Crystal  System  Method  Remark  Result
As-vacancy defect near the interface of pseudomorphically strained In0.5Ga0.5As on InP(001)  3.7 Å from interface 1 on the In0.5Ga0.5As side, at a site with 2 Ga and 2 In nearest neighbours  HSE06  one site in one model; one charge is only metastable; this method missed its lab check  +2/+1 trap level above the InP valence band edge -0.07 eV; conduction band minimum of InP minus the (+2/+1) charge transition level 1.39 eV; +1/0 trap level above the In0.5Ga0.5As valence band edge 0.79 eV; conduction band minimum of In0.5Ga0.5As minus the (+1/0) charge transition level -0.27 eV; +1/0 trap level above the InP valence band edge 1.25 eV; conduction band minimum of InP minus the (+1/0) charge transition level 0.07 eV
a P vacancy near the interface of Al2O3 on In-terminated InP(001)  8.0 Å into the InP from interface 1, the upper cation-terminated (001) face of InP against Al2O3, at a site bonded to 4 In  r2SCAN  one site in one model; the same calculation in HSE06 missed its lab check  +1/-1 trap level above the InP valence band edge 0.77 eV
•In≡P2O dangling bond with an added F, near the HfO2/InP(001) interface with In termination  1.0 Å from interface 2 on the InP side, bottom cation-terminated InP(001) surface in contact with HfO2  r2SCAN  one site in one model; a lower structure may be missing; the passivant doesn't stay bonded at the defect; the defect moves or rebonds away from this site; its depth differs with its charge; the same calculation in HSE06 missed its lab check  +2/0 trap level above the InP valence band edge 0.30 eV